| Compound | Symmetry | System | Theory | Result |
|---|---|---|---|---|
| BiHfVO₆ | P2₁2₁2, #18 | - | r2SCAN | r2SCAN-calculated ε_inf 5.24 |
| ZnGa₃Al₃ | R3, #146 | - | r2SCAN | D_calc 5.16 g/cm³; energy above the lowest-energy combination of other phases 93 meV/atom; E_coh 2.87 eV/atom; total DOS at the Fermi energy 0.34 per eV per atom |
| OsIr₇Al₈ | Pm-3m, #221 | - | PBEsol | mean atomic volume 13.3 Å3/atom |
| NaYB₈ | Cmmm, #65 | (311)-oriented surface | r2SCAN | electron work function 4.19 eV |